DFT results

Crystal; Space group; experiment; Theory; Second-order elastic constant C33 [GPa]; Second-order elastic constant C44 [GPa]; Second-order elastic constant C66 [GPa]
cubic Ca3Fe2Si3O12; Ia-3d; C44 85 GPa (andradite, garnet, single crystal, 298 K, 96 mol% andradite); HSE06; 281; 82.2; 82.2